Calculated properties

We ran r²SCAN+rVV10 with HSE06 band edges on B on S's site in 1T-HfS2 (P-3m1) (in the growth that favours it most, with chemical potentials relative to the elements of -0.16 eV for B and -1.23 eV for S) (remark: not converged with the cell's size; an unsure finite-size correction; not checked against measurements) and found that its formation energy at the VBM for charge state +5 is -0.49 eV.
We ran transition-state theory with Eckart tunneling on ωB97M-V//ωB97X-D3(BJ) on the gas-phase abstraction Pt(CH3)2(cod) + O → Pt(CH2)(CH3)(cod) + OH (cod: 1,5-cyclooctadiene) (remark: not checked against measurements) and found that its base-10 logarithm of the high-pressure-limit probability of reaction per collision at 100 °C is -3.1, its base-10 logarithm of the high-pressure-limit probability of reaction per collision at 200 °C is -3.1, its base-10 logarithm of the high-pressure-limit probability of reaction per collision at 300 °C is -3.1 and its base-10 logarithm of the high-pressure-limit probability of reaction per collision at 400 °C is -3.1.
We ran LAK on r²SCAN geometries on a Ga atom (with a share of the trapped electrons; neighbours O at 1.87, 1.89 and 1.95 Å; nearest metal Ga at 2.39 Å; 4.68 Å from the defect) at interstitial H (charge -1; as a hydroxyl; nearest metals Ga at 2.4 Å, Zn at 2.5 Å, Zn at 2.5 Å, Ga at 2.6 Å and Ga at 2.7 Å) in amorphous oxide of Ga and Zn in the atomic ratio 5:1 (remark: such values missed their lab check; a learned potential made the glass; metals trap two of the electrons; includes a lasting rearrangement of the glass; the sign means little, as η is near 1) and found that its ⁷¹Ga quadrupole coupling constant (C_Q) is -21.2 MHz and its asymmetry parameter η of the electric field gradient tensor is 0.98.
When substitutional osmium on the germanium site (Os<sub>Ge</sub>) in rutile GeO<sub>2</sub> (net spin 3 μB at charge +1 and 2 μB at charge 0) is calculated with HISS + one-dimensional multiphonon theory with HSE06 coupling (remark: the spin is unsure; other routes probably dominate; such values missed their lab check badly, and real capture can be far faster), the direct multiphonon-emission cross section for conduction-band electron capture at 300 K, q = +1 is 4.3e-24 cm².
When the etch step *RuF + *F → RuF2(g) (the Ru is an adatom, and takes F from the terrace) on RuAl(110) at a terrace F density of 4.0 per nm² (1.00 nm² cell) is calculated with r²SCAN+rVV10 (remark: r2SCAN+rVV10's magnetism here may be an artefact; the open-shell product is less sure), the ΔE<sub>ZPE</sub> for the reaction to the separated products is -0.03 eV.
When the bond-breaking step CH<sub>3</sub>CH<sub>2</sub>I* → CH<sub>2</sub>CH<sub>2</sub>I* + H* on iodine-precovered ruthenium (0001), 4.9 I nm⁻² (1.02 nm² cell) is calculated with r²SCAN+rVV10//rev-vdW-DF2 (remark: the same calculation in rev-vdW-DF2 missed its lab check on clean surfaces' barriers; an adsorbed state may be short-lived), the reverse reaction barrier with respect to separately adsorbed products is 0.59 eV.
We ran HISS on the bismuth–carbon complex (Bi<sub>Si</sub>–C<sub>i</sub>) in diamond cubic Si (Fd-3m) (net spin 1 μB at charge 0 and 0 μB at charge -1) (remark: such values missed their lab check) and found that its vertical PL energy, conduction band electron captured by the defect at q = 0 is 0.23 eV, its Franck-Condon photoionization energy for electron release from charge -1 is 0.48 eV, its vertical luminescence energy for valence-band hole capture, initial defect charge -1 is 0.95 eV and its vertical photoionization energy for hole emission from charge state 0 is 1.19 eV.
We ran r²SCAN ΔSCF on r²SCAN+rVV10 geometries on a C atom (in C2H3O2; bonded to 2 O and C) of reacted acetic acid (split into C2H3O2 (on Si) and H (on N)) on amorphous Si<sub>3</sub>N<sub>4</sub> terminated with 4.3 F and 4.3 NH per nm² (coverage 0.86 per nm²) (remark: not checked against measurements; one small patch, and a learned potential made the glass; the surface is metastable, as it has a lower form; other products may be lower) and found that its initial-state contribution to the C 1s core-level shift relative to C bonded to 2 O and C in gas-phase AcOH is 0.47 eV.
We ran RPBE//rev-vdW-DF2 on the reaction BH3* → BH2* + H* on Ir(211) precovered with 1.6 hfac per nm² (1.82 nm² cell, hfac: hexafluoroacetylacetonate) (remark: an adsorbed state may be short-lived; no saddle, as the path falls straight to the products; a reactant or product has no intact minimum; further bonds break past the saddle) and found that its E<sub>max</sub>(proposed path) − E(separately adsorbed products) is 0.29 eV.
We ran optB86b-vdW on r²SCAN geometries on calcium diffusing by the vacancy mechanism in cubic Nb (Im-3m) (on Nb's site, paired with a vacancy of Nb) (remark: not checked against measurements) and found that its migration barrier in all three dimensions is 0.93 eV, its highest transition-state energy among the impurity hops, referenced to the ground-state impurity–vacancy complex is 0.04 eV and its impurity–vacancy binding energy (positive if attractive) is 0.97 eV.
We ran r²SCAN+rVV10 on a surface Hf atom (bonded to 6 O, and to N of the adsorbate; 1.1 Å below the adsorbate-free surface's top heavy atom) beside intact adsorbed pyridine on monoclinic HfO<sub>2</sub>(001) hydroxylated to 7.6 bridged OH groups/nm² (coverage 0.95 per nm²) and found that its distance from Hf to its nearest bonded O neighbour is 2.00 angstrom, its longest Hf-O bond distance is 2.25 angstrom and its Hf(surface)-N(adsorbate) bond distance is 2.42 angstrom.
We ran r2SCAN on an O atom (bonded to 2 Ga and 1 Zn; 3.57 Å from the defect) at an O vacancy (charge +2; the missing O was bonded to 3 Ga; nearest metals Ga at 1.9 Å, Ga at 1.9 Å, Ga at 2.1 Å, Ga at 3.2 Å and Zn at 3.5 Å) in amorphous Ga-Zn oxide (Ga:Zn = 2:1) (remark: such values missed their lab check; a learned potential made the glass; includes a lasting rearrangement of the glass) and found that its C_Q (e²qQ/h) of ¹⁷O is 5.07 MHz and its asymmetry parameter η of the electric field gradient tensor is 0.31.